Within GGA-PBEsol, RP-structured Ba4Ti3O10 ((001) film, 0% biaxial strain, Fmm2, axes of the ideal Ruddlesden-Popper cell with a ≤ b) (remark: not checked against measurements; the cell is polar, so this may be a frozen ferroelectric's response) is found to have a P_ion (formal charges) of 15.0 μC/cm2.
An O atom (bonded to 1 In, 2 Ga and 1 Zn at 1.88 to 2.19 Å) in amorphous indium gallium zinc oxide with an atomic ratio of In:Ga:Zn = 5:1:3 (defect-free, melt-quenched sample 6) was studied in r²SCAN (remark: such values missed their lab check; a learned potential made the glass), where its NQCC C_Q for ¹⁷O equals 2.78 MHz and its electric-field-gradient (EFG) asymmetry η equals 0.71.
Within LAK on r2SCAN geometries, I-doped In2O3 (Ia-3, 4.17% of O sites substituted, 1.9×10²¹ cm⁻³) (periodic neutral impurities, r2SCAN lattice of the undoped host, spin-orbit coupling neglected) (remark: not checked against measurements) is found to have a rigid-band Fermi level above the CBM of the pristine host at the same electron density of 1.654 eV and a Fermi-level DOS of the undoped crystal in the rigid-band approximation (RBA) at the same electron density n of 2.4e+21 per eV per cm³.
A pair made of a fluorine atom occupying an oxygen lattice site and a barium atom occupying a hafnium lattice site in monoclinic hafnium dioxide (charge 0, spin 1/2, on the O site with 3 Hf at a mean 2.08 Å, about C1 symmetry, nucleus: Hf with 7 O at 1.98 to 2.36 Å, 2.27 Å from the atom with the most spin) was studied in HSE (remark: this charge is never the stable one; the isotropic part lacks core polarization), where its isotropic hyperfine coupling constant of ¹⁷⁷Hf equals -20.8 MHz and its dipolar ¹⁷⁷Hf hyperfine coupling constant T (A∥ = a_iso + 2T) equals -0.62 MHz.
A vacancy of O next to a vacancy of Si in α-quartz SiO2 (space group P3221) (in its lowest form at each charge) was studied in DD-r2SCAN (remark: depends on the cell's size; not checked against measurements), where its lowest eigenvalue of the elastic dipole tensor in charge state -2, with the Fermi level at the VBM (positive for lattice expansion) equals -36.6 eV, its intermediate principal double-force moment of the defect (elastic dipole, positive = expansive), charge -2, Fermi level at the top of the valence band equals -19.8 eV and its highest elastic dipole principal value for the defect with charge -2, Fermi level at the top of the valence band (expansion positive) equals 4.8 eV.
the one-electron reductive loss of 2 H2O from aqueous [Cu(C4H4O5)(H2O)5] giving [Cu(C4H4O5)(H2O)3]⁻ (ligand, in any protonation state: L-malate) was studied in r2SCAN-D4/SMD//B3LYP-D4 with no outer waters and a literature proton hydration energy (remark: the same calculation in ωB97M-V/SMD missed its lab check; the method's mean absolute error on like measurements is 0.26 V), where its standard half-cell reduction potential versus SHE equals -0.13 V.
One impact of a neutral 50 eV Ar atom on H-terminated Si(111) with 7.8 H per nm² replaced by F (perpendicular incidence, target point 0.1 Å from the highest Si, line 0.10 Å from F lying 1.6 Å above the top and 0.10 Å from Si lying at the top, substrate at 0 K, depth zero at the host's highest atom and negative above it) was studied in r2SCAN molecular dynamics (remark: one trajectory, not a mean), where its projectile's kinetic energy 0.8 fs into the simulation equals 50.00 eV, its projectile's kinetic energy 5 fs into the simulation equals 49.85 eV, its projectile's kinetic energy 9.2 fs into the simulation equals 47.83 eV, its projectile's kinetic energy 13.5 fs into the simulation equals 34.90 eV, its projectile's kinetic energy 17.2 fs into the simulation equals 15.98 eV and its projectile's kinetic energy 20.7 fs into the simulation equals 5.04 eV.
The recoil ejection of H from the surface of Si0.5Ge0.5(100)-(2×1) with one H per dimer atom plus 13.1 additional O per nm² (outermost H coordinated to 1 O of the surface, kicked straight out along the normal, lateral cell area 1.22 nm², 0 K) was studied in HSE06 on r2SCAN geometries (remark: not checked against measurements), where its unrelaxed binding energy of H (cost of removal as a neutral atom, all atoms fixed) equals 5.39 eV.
An aluminum interstitial defect in gallium(III) phosphide (q = +1, no scattering by free electrons or holes) was studied in PBEsol (partly with r2SCAN force constants) + T-matrix and Boltzmann transport (remark: the same calculation in r2SCAN missed its lab check on dopants that give free carriers; the defect's scattering is probably a little low; may not be converged in the phonon mesh), where its lattice thermal conductivity at 300 K for a defect concentration of 1 × 10¹⁷ cm⁻³ equals 96.2 W/m-K, its κL at 300 K with 1 × 10¹⁸ defects/cm³ equals 90.2 W/m-K, its lattice thermal conductivity at 300 K for a defect concentration of 1 × 10¹⁹ cm⁻³ equals 65.6 W/m-K, its phononic thermal conductivity at 300 K with 1 × 10²⁰ defects per cubic centimeter equals 33.1 W/m-K and its κ_lat(300 K) at a defect concentration of 1×10²¹ cm⁻³ equals 14.7 W/m-K.
A gold atom occupying an aluminum lattice site in YAG (yttrium aluminum garnet) (24d Wyckoff site, 4-fold oxygen coordination, average distance 1.77 Å, chemical potentials equal to those of the pure elements) was studied in r2SCAN with HSE06 band edges (remark: not checked against measurements), where its defect formation energy E^f for a mid-gap Fermi level equals 10.28 eV and its defect charge state q (EF at midgap) equals -1 e.
the reaction Ir(MeCp)(cod)* + O* → Ir(MeCp)* + cyclo[CH(O)CH2CH2CHCHCH2CH2CH]* on Ir(111) precovered with 7.4 O per nm² (1.61 nm² cell, cod: 1,5-cyclooctadiene) was studied in r2SCAN+rVV10//rev-vdW-DF2 (remark: the same calculation in rev-vdW-DF2 missed its lab check on clean surfaces' barriers; the clean surface's value is doubtful; DFT didn't follow the whole path; it binds differently on the clean surface; the clean surface's cell may differ in width), where its transition-state destabilization relative to the clean surface, both energies referenced to the gas (positive = less stable) equals 1.33 eV.
An In atom (bonded to 5 O; 3.59 Å from the defect) at interstitial H (charge +1; as a hydroxyl; nearest metals Zn at 2.3 Å, In at 2.4 Å, In at 2.6 Å, In at 2.7 Å and In at 3.5 Å) in amorphous indium gallium zinc oxide with an atomic ratio of In:Ga:Zn = 3:2:1 was studied in HSE06 on r2SCAN geometries (remark: such values missed their lab check, which had only other elements; a learned potential made the glass), where its ¹¹⁵In nuclear quadrupole coupling constant (C_Q) equals 165 MHz.
Within HSE, a chromium atom occupying a lanthanum lattice site in hexagonal lanthanum(III) oxide (charge +1, spin 1, about C3v symmetry, nucleus: La with 7 O at 2.33 to 2.69 Å, 3.38 Å from the atom with the most spin, mean of 3 alike) (remark: hardly checked against measurements for such a metal; the isotropic part lacks core polarization) is found to have a principal ¹³⁹La hyperfine coupling of smallest magnitude of 17.5 MHz, a middle eigenvalue of the ¹³⁹La hyperfine interaction tensor (ordered by absolute value) of 18.4 MHz and an eigenvalue of the ¹³⁹La hyperfine interaction tensor with the largest absolute value of 22.0 MHz.
hydrogen transfer to the surface (SiH2Cl2* → SiHCl2* + H*) on Si-terminated TaSi2(10-12) with an initial Si adatom density of 11.8 nm⁻² (in-plane cell area 1.53 nm²) was studied in r2SCAN+rVV10//rev-vdW-DF2 (remark: not checked against measurements), where its surface reaction energy ΔE, each adsorbate in its own cell equals -1.21 eV.
Within binary-encounter-Bethe (BEB) theory on G0W0 levels//ωB97X-D3(BJ), gaseous Nb(NH2) (name: amidoniobium) (remark: not checked against measurements) is found to have a total cross section for ionization by electron impact at 50 eV of 10.8 Å², a total cross section for ionization by electron impact at 70 eV of 10.7 Å², a total cross section for ionization by electron impact at 100 eV of 10.1 Å², a total cross section for ionization by electron impact at 200 eV of 7.66 Å², a total cross section for ionization by electron impact at 500 eV of 4.39 Å² and a total cross section for ionization by electron impact at 1000 eV of 2.63 Å².
The Si primary knock-on atom (PKA) in hexagonal carborundum (space group P6_3mc) (4H polytype, PKA on one of the inequivalent sites, coordinated by 4 C, 192-atom supercell at 0 K, recoil direction about 3° from [0001] and 3° from the direction to a bonded neighbor, impact parameter 0.1 Å with the C atom 1.9 Å ahead) was studied in r2SCAN molecular dynamics, where its maximum displacement of the primary knock-on atom after a recoil of 74 eV equals 4.74 Å.
Within HSE, a gadolinium atom occupying a barium lattice site in tetragonal barium titanium oxide (chemical potentials referenced to the elemental phases) (remark: the perfect host is probably unstable at 0 K; the guest's 4f shell is frozen; not checked against measurements) is found to have a defect formation energy E^f for a mid-gap Fermi level of -2.11 eV, a defect charge state q (EF at midgap) of 1 e, a formation energy in the +1 charge state with the Fermi level at the valence band maximum of -3.78 eV and a formation energy in the 0 charge state with the Fermi level at the valence band maximum of -0.44 eV.
An ordered monolayer of the phosphonic acid C18H39O3P (R-PO(OH)2 → RPO3H* + H*, R = octadecyl, H* on a surface anion) on bare rutile GeO2(110) (3.74 molecules per nm², 2 per cell) was studied in rev-vdW-DF2 (remark: sensitive to the slab's thickness; protons moved, so the layer isn't quite the equation's product), where its number of tail bonds in the gauche conformation equals 0 per cell, its number of adsorbate–surface bonds averaged over the molecules equals 1.5 per molecule and its average length of the bonds between the molecule's oxygen and surface germanium equals 2.01 Å.
Within r2SCAN molecular dynamics, the F primary knock-on atom (PKA) in aluminum trifluoride (α-AlF3 structure, struck atom bonded to 2 Al, 176-atom cell, T = 0 K, recoil about 3° off [-1010] and 78° off the nearest bond vector, passing 0.2 Å from the F atom 3.4 Å ahead, one 20.6 eV recoil run) is found to have a number of surviving Al vacancies of 0.00, a number of surviving F vacancies of 1, a residual misplaced atom count (interstitial, shifted or anti-site) of 1, a number of atoms relocated to another lattice site of their own species of 2 and a distance between the initial and final positions of the primary knock-on atom (PKA) of 3.4 Å.
Within RPBE//rev-vdW-DF2, Co(CH3CH(CH3)NCHCNCH(CH3)CH3)(iPr-dad) adsorbed on Co/Si-terminated CoSi2(110) (iPr-dad: 1,4-diisopropyl-1,4-diazabutadiene) (remark: the same calculation in rev-vdW-DF2 missed its lab check) is found to have an energy of formation from Co(s), CH4(g), NH3(g) and H2(g) of 19.58 eV.
Within BEEF-vdW on rescaled rev-vdW-DF2 geometries, out-diffusion of H toward the Mo/Si-terminated t-MoSi2(110) surface (9.3 H/nm² adlayer (5/cell), weakest-bound atom, 2.15–4.3 Å deep → subsurface ≤ 2.15 Å deep, most stable site of each range, rest on the surface) (remark: not checked against measurements) is found to have an energy barrier for the entire pathway, neglecting zero-point vibrational energy of 0.43 eV.
Within r2SCAN on r2SCAN+rVV10 geometries, a surface O atom (bonded to H and Zn, and to Al of the adsorbate; donating an H bond to O; 0.5 Å above the adsorbate-free surface's top heavy atom) beside the adsorbed product of the step O-H* + AlMe2(OiPr) → O-AlMe(OiPr)* + CH4 on hydroxylated wurtzite ZnO(0001) (5.6 bridging OH/nm²) (adsorbate coverage of 0.92 per nm²) (remark: the slab has an unscreened polarization field; the product may have lower forms) is found to have a ground-state q_Bader(O) of -1.47 e and a Bader charge on core-ionised O, counting the hole's positive charge of -0.89 e.
An O atom (bonded to 3 Ga; 2.65 Å from the defect) at an O vacancy with one H 2.3 Å away (charge -1; as H on metal; the missing O was bonded to 3 Ga; the metals nearest to the vacant site are Ga at 1.0 Å, Ga at 1.7 Å, Ga at 3.0 Å, Ga at 3.5 Å and Ga at 3.6 Å) in amorphous Ga2O3 (a-Ga2O3) was studied in HSE06 on r2SCAN geometries (remark: such values missed their lab check; a learned potential made the glass; metals trap two of the electrons; includes a lasting rearrangement of the glass), where its NQCC C_Q for ¹⁷O equals 6.34 MHz.
atomic H adsorbed on Al/Ni-terminated NiAl(110) precovered with 3.0 (EtCp) per nm² (in-plane cell area 1.64 nm²) was studied in r2SCAN+rVV10//rev-vdW-DF2 (remark: the same calculation in rev-vdW-DF2 missed its lab check on clean surfaces; the clean surface's cell may differ in width), where its E_ads − E_ads(clean surface), positive if weaker equals -0.02 eV.
Within GGA-PBEsol, antipolar orthorhombic (Pbca) Hf0.5Zr0.5O2 with Ca on 6.25% of the cation sites and compensating vacancies on 3.12% of the O sites (clamped to the polar phase's (001) plane at 0% biaxial strain, in its own lowest orientation, one quasi-random Hf15Zr15Ca2O62 cell) (remark: not checked against measurements) is found to have a shortest lattice parameter of the pseudocubic cell of 5.039 Å, an intermediate edge length of the pseudocubic cell of 5.087 Å and a length of the longest pseudocubic cell edge of 5.249 Å.
Within PW6B95-D3(BJ)//ωB97X-D3(BJ), the gas-phase conversion of Al(C2H5)2(NH2) to Al(C2H5)(NH2)2 via protonolysis by NH3 with release of C2H6 is found to have a 298 K reaction enthalpy of -99.0 kJ mol⁻¹.
A substitutional niobium atom in bcc elemental iron (space group Im-3m) was studied in RPBE (remark: this method missed its lab check), where its one third of the trace of the isotropic elastic dipole tensor, Tr(P)/3 (positive if the defect expands the lattice) equals 8.9 eV.
The band of the antisymmetric deformation of CH3 bonded to C (8 modes per cell) at the reacting site after the step SiH3(NiPr2) → SiH3* + NiPr2* on bare Mo(110) (1.1 nm² cell) was studied in r2SCAN+rVV10 (remark: not checked against measurements; the product may have lower forms), where its infrared intensity per cell for polarization perpendicular to the surface equals 20 km/mol.
a bilayer of PtSSe (S-Pt-Se from the bottom) on GaS midway between AbbA BcA and AbbA CaB stacking (stacking notation starts at the bottom, capitals mark anions, common in-plane lattice imposed on the layers) was studied in rev-vdW-DF2 (remark: not checked against measurements), where its ΔV (top vacuum − bottom vacuum) equals 540.2 mV.
SiHCl3 adsorbed on Si-terminated IrSi(011) (axes b < a < c) precovered with 19.1 Ir per nm² (1.57 nm² cell) was studied in optB88-vdW//rev-vdW-DF2 (remark: the same calculation in rev-vdW-DF2 missed its lab check on clean surfaces; the surface itself rearranges; it may split as it lands), where its E_ads (negative if bound) equals -0.74 eV.
The reaction O-H* + Si(NMe2)4 → O-Si(NMe2)3* + HNMe2 (first ligand exchange) on hydroxylated α-Al2O3(0001), with 15.3 bridging OH per nm² (1.37 nm² cell) was studied in rev-vdW-DF2//r2SCAN+rVV10 (remark: r2SCAN+rVV10 missed its lab check on barriers), where its E(TS) − E(adsorbed reactants) equals 2.48 eV, its ΔETS (vs. separated reactants) equals 1.70 eV, its reverse energy barrier from the product state before desorption equals 2.57 eV and its effective barrier with desorption included (largest climb from any state to a later one along the reaction path) equals 2.48 eV.
A Si atom (bonded to 4 O at 1.66 to 1.79 Å and 1 N at 1.71 Å; bonded to the added O; 0.2 Å into the amorphous SiO2 from the interface) at interstitial O (charge -2; 0.8 Å into the amorphous SiO2 from the interface) in a stack of SiO2/Si3N4 interface was studied in HSE06 ΔSCF (remark: atoms' shifts narrowly missed their lab check; one small model of the interface; atoms move off their sites; the frozen core made Si's shifts 12% too large in test molecules; includes this model's interface dipole), where its ΔEB(Si 2p) referenced to the average line position inside the a-Si3N4 layer without the defect equals -1.40 eV.